Simulation summary

crystal; space group; theory; remark; E_f [eV atom⁻¹]
orthorhombic Pt₆Ni₅P; Immm, No. 71; HSE06; doubtful: it includes the strain energy of another functional's geometry; -0.36